Relaxed structures from a DFT study of interstitial C near the interface of SiO2 on 4H-SiC(11-20)

They can include metastable forms and reference structures, such as a clean host or a free molecule. Learned potentials proposed many of the starting structures, and made any amorphous part.

A periodic cell (C81H4O57Si106, charge +2), relaxed in r2SCAN:
248
Lattice="10.6618 0 0 0 10.0772 0 0.455 0.5969 26.1351" pbc="T T T"
C 8.107 2.131 0.497
Si 2.806 0.173 0.593
C 2.827 2.091 0.57
C 4.551 7.091 0.644
Si 6.339 7.641 0.627
C 6.42 9.536 0.584
Si 8.121 0.232 0.67
Si 1.026 2.648 0.738
Si 6.333 2.74 0.735
Si 4.574 5.202 0.691
C 10.056 7.236 0.717
C 1.089 9.528 0.734
C 0.936 4.545 0.762
C 6.34 4.612 0.791
Si 9.927 5.369 0.751
Si 1.178 7.686 0.862
Si 5.445 0.168 2.124
Si 9.026 2.751 2.089
Si 0.128 0.191 2.19
C 0.123 2.074 2.245
C 5.462 2.055 2.236
Si 3.699 2.682 2.156
C 3.687 4.566 2.225
C 9.031 4.641 2.25
C 7.27 7.124 2.199
Si 3.719 7.728 2.221
Si 9.042 7.789 2.176
C 3.675 9.63 2.178
C 9.015 9.675 2.198
Si 1.916 5.177 2.262
Si 7.25 5.239 2.275
C 1.981 7.048 2.36
Si 2.812 0.182 3.724
Si 8.104 0.241 3.684
C 2.801 2.073 3.73
C 8.123 2.109 3.672
Si 6.366 7.747 3.721
C 1.033 9.622 3.746
C 6.354 9.63 3.7
Si 1.021 2.692 3.768
Si 6.344 2.702 3.752
C 1.02 4.579 3.808
C 6.354 4.592 3.798
Si 4.579 5.209 3.758
Si 9.914 5.213 3.783
C 4.61 7.108 3.758
C 9.914 7.133 3.771
Si 1.043 7.74 3.797
Si 8.92 7.893 5.113
Si 9.002 2.632 5.245
C 8.992 9.722 5.246
Si 0.15 0.194 5.27
Si 5.475 0.179 5.263
C 0.14 2.064 5.313
C 5.479 2.072 5.302
Si 3.702 2.693 5.273
C 9.005 4.519 5.293
C 3.697 4.584 5.31
Si 1.923 5.19 5.325
Si 7.24 5.206 5.322
C 1.925 7.105 5.342
C 7.258 7.121 5.298
Si 3.728 7.732 5.289
C 3.701 9.618 5.279
Si 2.862 0.19 6.833
Si 8.109 0.194 6.831
C 2.846 2.057 6.832
C 8.129 2.067 6.837
C 4.594 7.105 6.84
Si 6.361 7.741 6.84
C 9.896 7.681 6.796
C 6.353 9.622 6.828
C 1.057 9.685 6.845
Si 1.071 2.607 6.862
Si 6.348 2.692 6.853
C 1.088 4.483 6.873
C 6.362 4.587 6.864
Si 9.921 4.709 6.886
Si 4.583 5.209 6.853
C 9.937 6.449 6.911
Si 1.241 7.855 6.864
C 5.473 2.067 8.401
C 10.798 2.057 8.414
Si 8.993 2.606 8.437
Si 3.698 2.688 8.392
C 3.701 4.579 8.396
Si 1.927 5.186 8.418
Si 7.24 5.187 8.411
C 1.919 7.103 8.397
C 7.254 7.102 8.385
Si 3.723 7.726 8.391
C 3.696 9.611 8.385
C 9.002 9.68 8.408
Si 0.15 10.261 8.421
Si 5.471 10.25 8.392
C 8.995 4.478 8.454
Si 8.922 7.848 8.576
C 2.794 2.059 9.912
C 6.361 4.577 9.948
Si 4.584 5.199 9.95
C 4.588 7.092 9.915
C 9.92 7.1 9.926
C 1.018 9.618 9.945
C 6.342 9.612 9.934
Si 2.801 10.244 9.938
C 8.106 2.051 9.971
Si 1.021 2.686 9.975
Si 6.336 2.687 9.967
C 1.032 4.58 9.951
Si 9.917 5.185 9.953
Si 1.039 7.735 9.956
Si 6.351 7.725 9.952
Si 8.101 10.261 9.985
C 5.443 2.066 11.5
C 10.776 2.08 11.526
Si 3.668 2.679 11.463
Si 9.006 2.69 11.505
C 3.696 4.561 11.476
C 9.035 4.579 11.478
Si 1.932 5.208 11.506
Si 7.255 5.204 11.495
C 1.925 7.102 11.471
C 7.278 7.102 11.46
Si 3.702 7.713 11.458
Si 9.046 7.731 11.511
C 3.676 9.602 11.472
C 9.009 9.615 11.481
Si 5.437 10.252 11.488
Si 10.786 10.258 11.506
C 2.737 2.034 12.934
C 4.646 7.035 12.918
C 8.086 2.046 13.021
C 6.378 4.569 13.038
Si 4.596 5.157 13.036
Si 9.952 5.228 13.007
C 9.955 7.11 13.028
Si 1.074 7.743 13.043
Si 6.38 7.738 12.988
C 0.997 9.619 13.03
C 6.303 9.629 13.01
Si 2.764 10.233 13.02
Si 8.081 10.227 13.029
Si 1.021 2.724 13.094
Si 6.331 2.687 13.071
C 1.081 4.62 13.067
Si 3.855 7.679 14.427
Si 3.567 2.592 14.47
Si 8.975 2.731 14.478
C 9.036 4.609 14.504
Si 7.287 5.298 14.528
C 7.26 7.157 14.523
C 3.718 9.52 14.505
C 8.988 9.556 14.498
Si 10.697 10.217 14.547
C 5.356 2.037 14.593
C 10.721 2.036 14.613
C 3.724 4.495 14.611
Si 1.994 5.325 14.631
C 2.073 7.204 14.55
Si 9.018 7.7 14.567
Si 5.445 10.22 14.617
H 8.498 9.933 15.405
H 2.857 2.071 15.652
O 0.959 5.046 15.848
O 4.758 7.252 15.752
O 3.06 9.47 15.829
O 5.458 2.689 15.904
O 6.433 4.997 15.881
O 9.704 6.919 15.877
O 0.562 9.46 15.888
O 6.2 9.457 15.859
O 8.445 2.333 15.988
O 0.334 2.429 16.016
Si 4.982 4.284 16.027
Si 10.015 5.307 15.954
Si 6.292 7.81 16.008
Si 1.783 8.399 15.996
Si 9.678 2.792 16.979
O 9.595 4.414 17.247
O 4.34 4.624 17.449
O 6.945 7.465 17.447
O 1.655 7.58 17.363
O 9.679 2.039 18.365
Si 7.168 8.118 18.935
Si 4.548 4.263 19.008
Si 1.734 7.773 18.969
O 8.614 8.863 18.967
O 5.856 9.053 19.138
O 3.319 8.002 19.216
O 4.022 2.778 19.27
O 6.119 4.321 19.358
O 0.64 8.91 19.355
O 3.683 10.402 19.624
Si 9.305 2.087 19.938
O 3.733 5.28 19.932
O 1.394 6.458 19.855
Si 4.407 9.006 19.851
Si 9.84 9.192 20
Si 3.294 1.73 20.23
O 1.707 2.006 20.229
O 7.752 2.429 20.16
O 7.197 7.087 20.17
O 9.684 0.637 20.491
Si 6.876 3.687 20.644
O 10.153 3.187 20.755
Si 2.453 5.687 20.821
Si 0.985 2.968 21.307
O 7.75 4.85 21.331
O 1.723 4.396 21.441
O 9.722 8.361 21.374
O 4.611 8.628 21.409
Si 7.179 6.33 21.599
O 5.801 3.249 21.749
O 3.705 1.782 21.792
O 3.017 6.602 22.041
O 5.661 6.33 22.178
Si 4.418 7.349 22.375
Si 4.993 2.202 22.645
O 1.014 2.272 22.787
O 8.11 6.977 22.759
Si 8.99 8.33 22.801
O 5.895 0.914 22.96
O 8 9.564 23.122
Si 7.19 0.655 23.882
O 8.077 2.02 23.908
O 4.431 7.887 23.903
O 4.541 2.886 24.033
O 10.047 3.78 24.035
O 10.143 8.269 23.95
Si 0.86 3.124 24.143
O 2.22 4.021 24.34
O 7.588 4.563 24.416
Si 8.643 3.306 24.701
Si 3.643 3.671 25.093
O 7.451 7.431 25.449
Si 3.968 8.359 25.352
Si 10.315 8.99 25.368
O 6.478 10.477 25.356
O 4.318 5.099 25.518
Si 7.77 5.807 25.466
O 0.985 9.959 25.508
O 3.878 9.998 25.468
O 9.166 10.124 25.505
O 0.754 2.454 25.628
H 6.014 2.884 25.718
O 9.377 5.664 25.663
O 2.482 7.746 25.696
H 1.921 5.536 26.026

A periodic cell (C81H4O57Si106, charge +3, net moment 1 μB), relaxed in r2SCAN:
248
Lattice="10.6618 0 0 0 10.0772 0 0.455 0.5969 26.1351" pbc="T T T"
C 8.101 2.129 0.505
Si 2.797 0.17 0.592
C 2.822 2.087 0.567
C 4.549 7.088 0.64
Si 6.339 7.639 0.627
C 6.408 9.535 0.59
Si 8.109 0.232 0.68
Si 1.019 2.641 0.73
Si 6.329 2.739 0.738
C 0.93 4.541 0.743
Si 4.574 5.2 0.683
Si 9.921 5.371 0.747
C 10.051 7.237 0.726
C 1.081 9.527 0.738
C 6.338 4.611 0.79
Si 1.172 7.686 0.851
Si 5.432 0.165 2.127
Si 9.017 2.751 2.098
Si 0.111 0.184 2.192
C 0.113 2.062 2.238
C 5.458 2.053 2.241
Si 3.696 2.676 2.151
C 3.686 4.561 2.219
C 9.034 4.641 2.248
Si 1.915 5.177 2.227
C 7.28 7.123 2.196
Si 3.717 7.722 2.213
Si 9.044 7.794 2.196
C 3.66 9.624 2.182
C 8.999 9.68 2.215
Si 7.255 5.239 2.269
C 1.974 7.049 2.348
Si 2.79 0.17 3.722
Si 8.089 0.243 3.711
C 2.79 2.058 3.726
C 8.132 2.13 3.707
Si 1.01 2.678 3.744
Si 4.602 5.195 3.739
C 4.641 7.097 3.733
Si 6.381 7.75 3.709
C 6.334 9.633 3.704
Si 6.345 2.696 3.756
C 1.007 4.549 3.762
C 6.365 4.583 3.795
Si 9.906 5.24 3.774
C 9.911 7.143 3.793
Si 1.033 7.733 3.792
C 1.008 9.626 3.778
Si 10.707 0.239 5.245
Si 2.006 5.113 5.18
C 2.077 6.979 5.194
Si 8.931 7.829 5.228
Si 5.454 0.168 5.269
C 0.121 2.121 5.318
C 5.47 2.053 5.31
Si 3.694 2.639 5.271
Si 8.999 2.739 5.279
C 3.737 4.521 5.302
C 9.031 4.642 5.333
Si 7.234 5.232 5.313
C 7.223 7.125 5.292
Si 3.782 7.717 5.255
C 3.666 9.596 5.285
C 8.951 9.694 5.268
Si 8.089 0.216 6.834
C 2.765 2.03 6.833
C 8.123 2.104 6.837
Si 6.342 2.695 6.846
Si 4.595 5.185 6.847
C 4.591 7.089 6.844
C 9.824 7.364 6.849
Si 6.357 7.741 6.838
C 0.813 9.585 6.846
C 6.332 9.623 6.832
Si 2.748 10.171 6.83
Si 1.019 2.706 6.854
C 6.366 4.588 6.865
C 1.081 4.764 6.874
Si 9.888 5.293 6.855
Si 1.506 6.893 6.877
C 0.371 8.199 6.86
Si 10.704 0.237 8.437
C 5.464 2.053 8.396
C 10.782 2.124 8.408
Si 3.689 2.64 8.381
Si 8.996 2.734 8.381
C 3.74 4.52 8.406
C 9.034 4.637 8.387
Si 7.239 5.23 8.401
C 7.224 7.122 8.398
Si 3.78 7.716 8.422
C 3.661 9.594 8.386
C 8.952 9.685 8.413
Si 5.451 10.243 8.38
Si 8.936 7.822 8.461
Si 2.008 5.109 8.553
C 2.079 6.975 8.566
C 2.78 2.054 9.918
C 8.117 2.104 9.938
Si 6.34 2.699 9.942
C 6.376 4.583 9.948
Si 9.913 5.232 9.942
C 4.628 7.095 9.948
C 9.92 7.129 9.914
C 0.995 9.634 9.918
C 6.326 9.63 9.941
Si 2.78 10.24 9.933
Si 1.006 2.683 9.988
C 1.018 4.558 9.998
Si 4.61 5.2 9.954
Si 1.033 7.738 9.956
Si 6.374 7.741 9.959
Si 8.088 10.29 9.956
Si 3.66 2.69 11.446
C 5.434 2.072 11.493
C 10.764 2.081 11.537
Si 8.996 2.712 11.485
C 3.698 4.572 11.481
C 9.042 4.596 11.476
Si 1.931 5.223 11.524
Si 7.267 5.217 11.485
C 1.922 7.118 11.488
C 7.293 7.111 11.471
Si 3.704 7.719 11.461
Si 9.056 7.751 11.492
C 3.665 9.608 11.477
C 8.996 9.639 11.471
Si 5.428 10.254 11.481
Si 10.772 10.263 11.5
C 2.735 2.048 12.931
C 4.65 7.051 12.933
C 8.068 2.055 13.025
Si 6.327 2.705 13.015
C 6.374 4.573 13.041
Si 4.599 5.173 13.029
Si 9.953 5.248 13.005
C 9.958 7.13 13.028
Si 6.392 7.738 12.989
Si 1.073 7.761 13.047
C 0.995 9.634 13.029
C 6.305 9.633 13.01
Si 2.757 10.247 13.013
Si 8.086 10.233 13.02
Si 1.005 2.74 13.092
C 1.084 4.636 13.083
Si 3.873 7.681 14.449
Si 3.528 2.633 14.455
Si 8.971 2.746 14.478
C 9.042 4.622 14.504
Si 7.298 5.299 14.527
C 7.262 7.155 14.534
C 3.711 9.558 14.532
C 8.984 9.566 14.498
Si 10.693 10.232 14.543
C 5.354 2.024 14.648
C 10.717 2.049 14.608
C 3.727 4.51 14.614
Si 1.988 5.348 14.639
C 2.086 7.235 14.562
Si 9.022 7.709 14.568
Si 5.495 10.193 14.62
H 8.501 9.947 15.407
H 2.873 2.091 15.661
O 4.766 7.255 15.773
O 3.07 9.5 15.826
O 5.501 2.678 15.867
O 6.441 4.962 15.878
O 0.965 5.075 15.861
O 9.711 6.933 15.877
O 6.216 9.445 15.876
O 0.572 9.491 15.887
O 8.444 2.345 15.985
O 0.33 2.452 16.002
Si 4.967 4.32 16.03
Si 10.017 5.321 15.964
Si 6.312 7.796 16.032
Si 1.778 8.422 16.015
Si 9.677 2.8 16.985
O 9.593 4.422 17.247
O 4.324 4.589 17.449
O 1.659 7.6 17.37
O 6.964 7.436 17.458
O 9.686 2.033 18.358
Si 4.54 4.259 19.029
Si 1.731 7.782 18.988
Si 7.176 8.102 18.953
O 8.617 8.852 18.97
O 5.857 9.031 19.121
O 3.315 8.014 19.215
O 3.992 2.786 19.282
O 6.114 4.314 19.348
O 0.635 8.916 19.36
O 3.715 10.41 19.622
Si 9.304 2.086 19.935
O 3.733 5.306 19.916
O 1.39 6.46 19.858
Si 4.416 9.002 19.856
Si 9.835 9.189 20.013
O 7.75 2.431 20.133
Si 3.287 1.719 20.246
O 1.697 1.975 20.234
O 7.199 7.073 20.183
O 9.672 0.636 20.491
Si 6.872 3.679 20.639
O 10.155 3.189 20.741
Si 2.451 5.686 20.824
Si 0.983 2.956 21.303
O 7.744 4.835 21.332
O 1.737 4.378 21.42
O 9.716 8.357 21.383
O 4.624 8.614 21.407
Si 7.179 6.315 21.614
O 5.788 3.23 21.726
O 3.693 1.772 21.806
O 3.016 6.599 22.042
O 5.658 6.314 22.184
Si 4.421 7.34 22.38
Si 4.991 2.193 22.648
O 1.002 2.267 22.783
O 8.113 6.964 22.768
Si 8.985 8.323 22.812
O 5.893 0.907 22.962
O 7.991 9.554 23.13
Si 7.185 0.649 23.889
O 8.073 2.014 23.914
O 4.433 7.888 23.901
O 4.55 2.892 24.031
O 10.042 3.777 24.037
O 10.138 8.266 23.959
Si 0.853 3.118 24.14
O 2.218 4.008 24.332
O 7.582 4.558 24.418
Si 8.639 3.302 24.704
Si 3.642 3.667 25.089
Si 3.965 8.358 25.35
O 7.447 7.43 25.447
Si 10.302 8.988 25.377
O 6.468 10.475 25.362
O 4.312 5.098 25.516
Si 7.767 5.806 25.463
O 0.973 9.958 25.515
O 3.871 9.996 25.469
O 9.153 10.121 25.517
O 0.749 2.446 25.624
H 6.006 2.88 25.724
O 9.374 5.665 25.659
O 2.479 7.746 25.688
H 1.905 5.526 25.998

A periodic cell (C81H4O57Si106, charge +4), relaxed in r2SCAN:
248
Lattice="10.6618 0 0 0 10.0772 0 0.455 0.5969 26.1351" pbc="T T T"
C 8.098 2.131 0.503
Si 2.802 0.177 0.585
C 2.821 2.091 0.563
C 4.547 7.092 0.637
Si 6.341 7.63 0.623
C 6.403 9.539 0.574
Si 8.12 0.239 0.681
Si 1.017 2.64 0.721
Si 6.327 2.741 0.733
C 0.928 4.542 0.739
Si 4.572 5.2 0.676
Si 9.918 5.365 0.743
C 10.048 7.236 0.726
C 1.077 9.535 0.726
C 6.337 4.612 0.784
Si 1.168 7.673 0.85
Si 5.431 0.17 2.13
Si 3.692 2.678 2.148
Si 9.015 2.748 2.1
Si 0.107 0.18 2.2
C 0.112 2.06 2.232
C 5.456 2.057 2.239
C 3.684 4.565 2.216
C 9.032 4.641 2.246
Si 1.912 5.175 2.223
C 7.279 7.125 2.194
Si 3.72 7.724 2.212
Si 9.043 7.791 2.2
C 3.659 9.625 2.177
C 8.996 9.679 2.218
Si 7.251 5.236 2.265
C 1.974 7.054 2.348
Si 2.79 0.171 3.723
Si 8.086 0.244 3.716
C 2.79 2.059 3.724
C 8.13 2.13 3.707
Si 1.011 2.677 3.742
Si 4.6 5.196 3.738
C 4.639 7.098 3.732
Si 6.379 7.75 3.711
C 6.332 9.633 3.702
Si 6.344 2.697 3.756
C 1.005 4.549 3.759
C 6.364 4.584 3.793
Si 9.905 5.239 3.774
C 9.91 7.142 3.792
Si 1.032 7.732 3.796
C 1.008 9.625 3.777
Si 10.705 0.241 5.248
Si 2.005 5.112 5.18
C 2.074 6.977 5.194
Si 8.93 7.829 5.23
Si 5.452 0.168 5.272
C 0.121 2.123 5.316
C 5.469 2.053 5.309
Si 3.693 2.64 5.271
Si 8.999 2.74 5.28
C 3.736 4.521 5.301
C 9.03 4.642 5.333
Si 7.233 5.232 5.314
C 7.222 7.125 5.292
Si 3.78 7.717 5.256
C 3.664 9.596 5.285
C 8.95 9.694 5.268
Si 8.088 0.216 6.837
C 2.765 2.03 6.832
C 8.122 2.104 6.836
Si 6.342 2.696 6.846
Si 4.594 5.186 6.847
C 4.59 7.089 6.844
C 9.826 7.366 6.85
Si 6.355 7.741 6.839
C 0.812 9.588 6.845
C 6.331 9.623 6.832
Si 2.748 10.173 6.831
Si 1.019 2.708 6.854
C 6.364 4.587 6.864
C 1.08 4.761 6.872
Si 9.889 5.291 6.855
Si 1.5 6.892 6.877
C 0.371 8.204 6.859
Si 10.703 0.238 8.44
C 5.463 2.052 8.396
C 10.78 2.124 8.407
Si 3.688 2.641 8.38
Si 8.996 2.735 8.381
C 3.739 4.52 8.406
C 9.033 4.638 8.388
Si 7.239 5.231 8.401
C 7.223 7.122 8.398
Si 3.777 7.716 8.423
C 3.659 9.594 8.386
C 8.952 9.685 8.413
Si 5.449 10.243 8.382
Si 8.936 7.822 8.463
Si 2.007 5.109 8.553
C 2.075 6.975 8.565
C 2.778 2.054 9.917
C 8.115 2.104 9.938
Si 6.339 2.701 9.94
C 6.375 4.582 9.949
Si 9.913 5.234 9.943
C 4.626 7.095 9.949
C 9.919 7.13 9.915
C 0.994 9.634 9.919
C 6.325 9.63 9.941
Si 2.779 10.241 9.934
Si 1.004 2.684 9.986
C 1.017 4.558 9.998
Si 4.609 5.201 9.954
Si 1.031 7.738 9.957
Si 6.373 7.741 9.96
Si 8.086 10.291 9.958
Si 3.658 2.69 11.444
C 5.431 2.07 11.494
C 10.762 2.082 11.536
Si 8.995 2.714 11.483
C 3.697 4.573 11.482
C 9.041 4.596 11.477
Si 1.93 5.224 11.524
Si 7.267 5.217 11.485
C 1.922 7.118 11.489
C 7.293 7.111 11.472
Si 3.703 7.719 11.463
Si 9.056 7.751 11.493
C 3.665 9.608 11.479
C 8.995 9.639 11.472
Si 5.428 10.253 11.482
Si 10.771 10.264 11.501
C 2.732 2.047 12.934
C 4.651 7.053 12.937
C 8.069 2.053 13.028
Si 6.329 2.704 13.011
C 6.374 4.571 13.043
Si 4.6 5.171 13.032
Si 9.953 5.249 13.008
C 9.957 7.132 13.03
Si 6.396 7.736 12.991
Si 1.073 7.761 13.047
C 0.993 9.634 13.03
C 6.306 9.632 13.011
Si 2.756 10.246 13.011
Si 8.088 10.234 13.022
Si 1.003 2.742 13.087
C 1.083 4.636 13.084
Si 3.526 2.63 14.457
Si 8.969 2.75 14.481
C 9.044 4.624 14.506
Si 7.301 5.299 14.53
C 7.263 7.156 14.537
Si 3.88 7.67 14.458
C 3.705 9.563 14.541
C 8.984 9.568 14.501
Si 10.696 10.232 14.546
C 10.718 2.05 14.612
C 3.729 4.508 14.617
Si 1.992 5.345 14.64
C 2.089 7.24 14.564
Si 9.025 7.709 14.572
Si 5.507 10.189 14.624
C 5.344 2.019 14.659
H 8.504 9.951 15.411
H 2.868 2.09 15.665
O 4.769 7.256 15.781
O 3.074 9.505 15.822
O 5.514 2.679 15.866
O 6.441 4.963 15.878
O 0.969 5.079 15.861
O 9.717 6.936 15.878
O 6.22 9.443 15.88
O 0.575 9.498 15.891
O 8.447 2.344 15.987
O 0.331 2.453 15.996
Si 4.97 4.314 16.037
Si 10.019 5.324 15.969
Si 6.319 7.794 16.042
Si 1.776 8.425 16.023
Si 9.678 2.8 16.99
O 9.597 4.422 17.249
O 1.665 7.6 17.372
O 4.325 4.59 17.452
O 6.972 7.43 17.462
O 9.693 2.027 18.357
Si 4.542 4.253 19.032
Si 1.739 7.776 18.994
Si 7.183 8.098 18.959
O 8.625 8.846 18.97
O 5.864 9.026 19.122
O 3.323 8.005 19.214
O 3.993 2.779 19.275
O 6.118 4.306 19.345
O 0.643 8.91 19.365
O 3.717 10.402 19.617
Si 9.308 2.079 19.936
O 3.74 5.298 19.927
O 1.396 6.451 19.858
Si 4.421 8.997 19.854
Si 9.841 9.184 20.013
O 7.753 2.422 20.132
Si 3.286 1.712 20.237
O 1.696 1.97 20.226
O 7.205 7.07 20.189
O 9.678 0.63 20.492
Si 6.877 3.671 20.635
O 10.155 3.185 20.741
Si 2.454 5.679 20.827
Si 0.985 2.951 21.297
O 7.746 4.826 21.335
O 1.74 4.371 21.425
O 9.717 8.353 21.384
O 4.627 8.611 21.407
Si 7.181 6.306 21.616
O 5.794 3.219 21.725
O 3.688 1.768 21.8
O 3.016 6.594 22.046
O 5.662 6.309 22.189
Si 4.423 7.334 22.375
Si 4.984 2.19 22.64
O 1.002 2.261 22.779
O 8.115 6.953 22.775
Si 8.985 8.312 22.809
O 5.882 0.899 22.964
O 7.991 9.542 23.143
Si 7.18 0.645 23.874
O 8.069 2.005 23.919
O 4.436 7.885 23.9
O 4.549 2.887 24.027
O 10.039 3.774 24.033
O 10.139 8.259 23.961
Si 0.852 3.116 24.13
O 2.213 4.01 24.331
O 7.578 4.552 24.414
Si 8.637 3.3 24.694
Si 3.639 3.669 25.077
Si 3.964 8.358 25.341
O 7.449 7.431 25.444
Si 10.294 8.973 25.377
O 6.469 10.488 25.367
O 4.31 5.099 25.511
Si 7.767 5.804 25.451
O 0.973 9.957 25.527
O 3.872 9.997 25.466
O 9.168 10.127 25.522
O 0.747 2.442 25.617
H 6.007 2.872 25.719
O 9.373 5.667 25.653
O 2.474 7.752 25.684
H 1.901 5.524 25.991

A periodic cell (C81H4O57Si106), relaxed in r2SCAN:
248
Lattice="10.6618 0 0 0 10.0772 0 0.455 0.5969 26.1351" pbc="T T T"
C 8.105 2.109 0.505
Si 2.81 0.154 0.6
C 2.826 2.076 0.571
C 4.555 7.075 0.648
Si 6.347 7.62 0.648
C 6.423 9.516 0.598
Si 8.122 0.207 0.696
Si 1.022 2.631 0.748
Si 4.575 5.186 0.703
C 10.053 7.218 0.725
C 1.09 9.51 0.724
Si 6.332 2.721 0.752
C 0.936 4.529 0.758
C 6.34 4.593 0.799
Si 9.923 5.349 0.767
Si 1.178 7.667 0.871
Si 5.454 0.148 2.145
Si 9.022 2.723 2.118
Si 0.13 0.164 2.185
C 0.122 2.048 2.237
C 5.463 2.036 2.242
Si 3.699 2.667 2.17
C 3.687 4.551 2.223
C 7.273 7.104 2.207
Si 3.722 7.713 2.237
Si 9.05 7.766 2.217
C 3.68 9.617 2.176
C 9.019 9.653 2.211
C 9.029 4.615 2.251
Si 1.916 5.167 2.264
Si 7.251 5.22 2.292
C 1.984 7.037 2.357
Si 2.807 0.168 3.727
Si 8.135 0.186 3.744
C 2.796 2.061 3.73
C 8.131 2.077 3.7
C 1.033 9.602 3.729
C 6.367 9.611 3.707
Si 1.014 2.695 3.76
Si 6.353 2.678 3.767
C 1.018 4.559 3.785
C 6.35 4.571 3.797
Si 4.582 5.202 3.763
Si 9.908 5.205 3.792
C 4.613 7.1 3.763
C 9.916 7.107 3.77
Si 1.033 7.707 3.817
Si 6.381 7.729 3.751
Si 0.124 0.267 5.195
Si 5.482 0.16 5.267
C 0.11 2.124 5.279
C 5.474 2.053 5.303
Si 3.705 2.695 5.275
Si 8.997 2.699 5.271
C 3.706 4.568 5.301
C 9 4.565 5.305
Si 1.928 5.143 5.306
Si 7.235 5.21 5.326
C 1.94 7.031 5.313
C 7.251 7.109 5.299
Si 3.702 7.71 5.307
Si 9.029 7.719 5.305
C 3.702 9.604 5.266
C 9.04 9.626 5.299
Si 8.129 0.185 6.845
Si 2.888 0.26 6.788
C 2.836 2.122 6.829
C 8.132 2.075 6.836
C 9.84 6.996 6.838
C 4.587 7.095 6.838
Si 6.363 7.729 6.842
C 6.352 9.616 6.821
C 1.05 10.128 6.773
Si 0.999 2.634 6.89
Si 6.353 2.685 6.854
C 1.02 4.556 6.875
C 6.353 4.577 6.862
Si 9.863 5.131 6.86
Si 4.581 5.199 6.854
Si 1.028 7.277 6.892
C 0.742 8.918 7.347
C 5.468 2.055 8.398
Si 3.701 2.689 8.39
Si 8.993 2.698 8.419
C 3.715 4.557 8.401
C 8.997 4.573 8.41
Si 7.234 5.219 8.403
C 7.245 7.113 8.384
Si 3.696 7.711 8.375
Si 9.031 7.742 8.385
C 3.659 9.614 8.357
C 8.967 9.643 8.393
Si 5.459 10.239 8.378
Si 10.753 0.197 8.452
C 10.747 2.114 8.481
Si 1.937 5.124 8.452
C 1.968 6.983 8.467
C 2.782 2.071 9.91
C 6.354 4.582 9.944
Si 4.584 5.212 9.941
Si 9.913 5.214 9.931
C 4.589 7.107 9.909
C 9.921 7.115 9.92
Si 1.029 7.742 9.931
Si 6.362 7.734 9.922
C 6.326 9.62 9.93
Si 2.781 10.259 9.927
Si 8.098 10.258 9.934
C 8.101 2.071 9.952
Si 0.993 2.698 9.992
Si 6.336 2.691 9.954
C 1.023 4.571 9.981
C 1.019 9.648 9.984
Si 3.659 2.688 11.449
C 7.276 7.112 11.45
Si 3.695 7.723 11.439
C 5.434 2.074 11.496
Si 8.994 2.7 11.484
C 3.69 4.572 11.475
C 9.03 4.589 11.468
Si 1.925 5.225 11.501
Si 7.253 5.215 11.476
C 1.92 7.118 11.475
Si 9.047 7.746 11.466
C 3.672 9.612 11.464
C 8.999 9.632 11.467
Si 5.431 10.258 11.47
Si 10.78 10.27 11.512
C 10.761 2.087 11.553
C 2.728 2.043 12.93
C 4.643 7.045 12.911
C 8.075 2.056 13.015
C 6.373 4.579 13.032
Si 4.592 5.168 13.019
Si 9.945 5.241 12.986
C 9.947 7.123 13.014
Si 6.378 7.747 12.963
Si 1.068 7.753 13.028
C 0.991 9.627 13.045
C 6.299 9.638 13.001
Si 2.757 10.24 13.003
Si 8.078 10.235 13.003
Si 1.01 2.734 13.092
Si 6.322 2.696 13.054
C 1.076 4.632 13.072
Si 3.85 7.687 14.411
Si 3.56 2.601 14.455
Si 8.966 2.739 14.462
C 9.031 4.619 14.495
Si 7.28 5.308 14.51
C 2.068 7.213 14.549
C 7.255 7.168 14.511
Si 9.014 7.711 14.541
C 3.715 9.529 14.494
C 8.98 9.566 14.487
Si 10.69 10.225 14.545
C 5.348 2.046 14.582
C 10.712 2.045 14.616
C 3.718 4.506 14.605
Si 1.984 5.335 14.621
Si 5.442 10.228 14.596
H 8.482 9.94 15.39
H 2.86 2.09 15.649
O 4.751 7.267 15.748
O 0.953 5.062 15.85
O 3.048 9.488 15.819
O 5.463 2.7 15.896
O 6.428 5.015 15.874
Si 10.007 5.321 15.934
O 9.694 6.932 15.868
O 0.548 9.47 15.9
O 6.192 9.47 15.852
O 0.324 2.438 16.025
O 8.434 2.351 15.982
Si 4.981 4.293 16.003
Si 6.288 7.822 15.982
Si 1.776 8.412 15.976
Si 9.665 2.813 16.965
O 9.586 4.434 17.24
O 4.347 4.624 17.44
O 6.936 7.479 17.435
O 1.659 7.597 17.356
O 9.655 2.063 18.36
Si 7.166 8.116 18.92
Si 4.551 4.265 18.993
Si 1.734 7.777 18.955
O 8.611 8.864 18.972
O 3.316 8.009 19.222
O 5.86 9.053 19.151
O 4.004 2.792 19.276
O 6.121 4.303 19.357
O 0.639 8.906 19.362
O 3.695 10.41 19.614
O 1.399 6.455 19.839
Si 9.303 2.095 19.931
O 3.749 5.295 19.918
Si 4.407 9.009 19.855
Si 9.838 9.194 20.002
O 7.197 7.072 20.148
Si 3.295 1.73 20.233
O 1.705 1.99 20.235
O 7.751 2.422 20.182
O 9.691 0.644 20.477
O 10.158 3.193 20.748
Si 6.869 3.68 20.653
Si 2.462 5.689 20.805
Si 0.987 2.965 21.306
O 7.741 4.848 21.329
O 1.739 4.389 21.414
O 9.723 8.373 21.381
O 4.599 8.636 21.415
Si 7.174 6.333 21.587
O 3.712 1.767 21.793
O 5.79 3.247 21.753
O 3.014 6.604 22.029
O 5.654 6.336 22.157
Si 4.412 7.353 22.381
Si 4.994 2.194 22.659
O 8.105 6.983 22.739
O 1.017 2.276 22.782
Si 8.987 8.333 22.81
O 5.904 0.912 22.968
O 7.995 9.565 23.12
Si 7.195 0.652 23.904
O 8.081 2.016 23.912
O 4.426 7.877 23.905
O 4.532 2.878 24.035
O 10.046 3.764 24.035
O 10.134 8.26 23.956
Si 0.862 3.119 24.151
O 2.226 4.011 24.329
O 7.595 4.552 24.421
Si 8.647 3.294 24.729
Si 3.641 3.659 25.111
Si 3.971 8.343 25.369
Si 10.309 8.97 25.389
O 6.481 10.463 25.365
O 4.322 5.088 25.516
Si 7.771 5.788 25.488
O 7.453 7.413 25.452
O 0.982 9.94 25.495
O 3.88 9.982 25.464
O 9.161 10.109 25.512
O 0.762 2.439 25.622
H 6.016 2.877 25.725
O 9.381 5.646 25.664
O 2.482 7.732 25.693
H 1.913 5.522 26.02
